PET-OMAD-S (machine-learned potential) gives willemite-II Si₃N₄ a relative total energy (P63/m phase taken as zero) of 80.62 meV per atom.